DFT results

| Crystal | Symmetry | System | Method | Remark | Free-to-bound emission linewidth at 300 K (electron capture in charge state 0) [eV] |
|---|---|---|---|---|---|
| ordered Hf0.5Zr0.5O2 | #65 | Hf-site In (In_Hf) | HSE06 | a lower state may be missing; a charge may not be stable; not checked against measurements | 0.75 |